elementary step SiH₄* → SiH₃* + H* on RuSi(110) (CsCl structure, Ru/Si termination) precovered with 8.2 Cl nm⁻², surface cell area 0.97 nm² / rev-vdW-DF2 (remark: the layer has a lower arrangement that the search missed; the surface itself rearranges; the layer rearranges into a higher form than its reference, and a lower one may exist; the search may have missed a lower arrangement of the layer) / Si-H distance in the transition state (breaking bond): 2.61 Å / magnitude of the transition state's imaginary frequency (rigid slab): 305 cm-1 / net Bader charge on the adsorbate in the transition state: -0.06 e / zero-point correction to the forward barrier: -0.05 eV
the reaction SiHCl3* → SiCl3* + H* on Si-terminated Mo3Si(110) precovered with 11.8 N per nm², 1.35 nm² cell / rev-vdW-DF2 (remark: the layer has a lower arrangement that the search missed; the surface itself rearranges; counts from the reactant's rearranged layer; may include a further rebuilding of the surface) / Si-H distance in the transition state (breaking bond): 1.57 Å / magnitude of the transition state's imaginary frequency (rigid slab): 220 cm-1 / net Bader charge on the adsorbate in the transition state: -0.20 e / zero-point correction to the forward barrier: -0.07 eV
SiH₃N(CH₃)₂* → SiH₂N(CH₃)₂* + H* step on a CoSi(100) slab with Co/Si termination and 0.6 iPr-dad per nm² already adsorbed, 1.56 nm² cell, iPr-dad: 1,4-diisopropyl-1,4-diazabutadiene / rev-vdW-DF2 / Si-H distance in the transition state (breaking bond): 2.26 Å / magnitude of the transition state's imaginary frequency (rigid slab): 397 cm-1 / net Bader charge on the adsorbate in the transition state: -0.24 e / zero-point correction to the forward barrier: -0.05 eV
SiH₂Cl₂* → SiHCl₂* + H* on Si-terminated CoSi₂(111) with 3.4 EtCp nm⁻² preadsorbed, surface cell area 1.49 nm² / rev-vdW-DF2 (remark: the layer has a lower arrangement that the search missed; the barrier may be too high, as the path starts above the reactants' lowest state; DFT didn't follow the whole path) / Si-H distance in the transition state (breaking bond): 1.55 Å / magnitude of the transition state's imaginary frequency (rigid slab): 21 cm-1 / net Bader charge on the adsorbate in the transition state: -0.10 e / zero-point correction to the forward barrier: -0.04 eV
dissociation of adsorbed SiH₃CH₃ into adsorbed SiH₂CH₃ and H on Ni/Si-terminated NiSi(010) (b < a < c setting) / rev-vdW-DF2 (remark: the barrier may be too low, as DFT didn't follow the whole path) / Si-H distance in the transition state (breaking bond): 2.21 Å / magnitude of the transition state's imaginary frequency (rigid slab): 435 cm-1 / net Bader charge on the adsorbate in the transition state: 0.03 e / zero-point correction to the forward barrier: -0.06 eV
SiH(CH₃)₃* dissociation to Si(CH₃)₃* + H* on CH₃/Ir(111) with 7.8 CH₃ species/nm², surface cell area 1.03 nm² / rev-vdW-DF2 (remark: the barrier may be too high, as the path starts above the reactants' lowest state; the layer rearranges into a higher form than its reference, and a lower one may exist) / Si-H distance in the transition state (breaking bond): 1.78 Å / magnitude of the transition state's imaginary frequency (rigid slab): 109 cm-1 / net Bader charge on the adsorbate in the transition state: 0.19 e / zero-point correction to the forward barrier: 0.02 eV